DFT results

According to PBEsol, Al<sub>3</sub>NiRu in No. 107 has a density of states N(E) averaged over approximately E<sub>F</sub> ± 0.2 eV of 0.321 states/eV per atom.
According to LDA, C<sub>2</sub>TaZr in No. 123 (-1.6% biaxial strain in the (001) plane) has a density of states N(E) averaged over approximately E<sub>F</sub> ± 0.2 eV of 0.280 states/eV per atom and a mean carrier speed at the Fermi energy of 7.495 10⁵ m/s.
According to PW91, Pd3Ir in Pm-3m has a density of states N(E) averaged over approximately E<sub>F</sub> ± 0.2 eV of 1.459 states/eV per atom.
At the vdW-DF-cx level, AuPd in No. 166 (+0.5% biaxial strain in the (0001) plane) shows a density of states N(E) averaged over approximately E<sub>F</sub> ± 0.2 eV of 0.613 states/eV per atom, a mean carrier speed at the Fermi energy of 5.232 10⁵ m/s, a strain energy per atom of 0.659 meV per atom and a ⟨σ<sub>∥</sub>⟩ (tension positive) of 1.240 GPa.
According to PBE+D3(BJ), HfMoS<sub>4</sub> in No. 187 (-1.5% biaxial strain in the (0001) plane, other dimensions held) (remark: doubtful) has a density of states N(E) averaged over approximately E<sub>F</sub> ± 0.2 eV of 0.127 states/eV per atom.
According to vdW-DF-cx, NbS<sub>4</sub>W in No. 187 has a density of states N(E) averaged over approximately E<sub>F</sub> ± 0.2 eV of 0.421 states/eV per atom.
At the r2SCAN level, Fe<sub>2</sub>NiPt<sub>3</sub> in No. 25 shows a density of states N(E) averaged over approximately E<sub>F</sub> ± 0.2 eV of 0.588 states/eV per atom, a degree of spin polarisation around E<sub>F</sub> of -41.86 % and a highest spin magnetic moment among all atomic sites of 3.274 Bohr magnetons.
At the r2SCAN level, PbTe<sub>2</sub>Zn in No. 166 (at 1 GPa) shows a density of states N(E) averaged over approximately E<sub>F</sub> ± 0.2 eV of 0.119 states/eV per atom.
According to r2SCAN, RuSiV in No. 216 (on the lattice of VNiSi) has a density of states N(E) averaged over approximately E<sub>F</sub> ± 0.2 eV of 1.277 states/eV per atom and a mean carrier speed at the Fermi energy of 2.686 10⁵ m/s.
At the PBEsol level, AgBSi in No. 194 (at 10 GPa) shows a density of states N(E) averaged over approximately E<sub>F</sub> ± 0.2 eV of 0.144 states/eV per atom.
At the LDA level, MgP<sub>2</sub>Ru in No. 160 shows a density of states N(E) averaged over approximately E<sub>F</sub> ± 0.2 eV of 0.866 states/eV per atom and a mean carrier speed at the Fermi energy of 3.410 10⁵ m/s.
According to PBE, AlAs<sub>2</sub>Tl in No. 123 (at 3 GPa) (remark: doubtful) has a density of states N(E) averaged over approximately E<sub>F</sub> ± 0.2 eV of 0.362 states/eV per atom.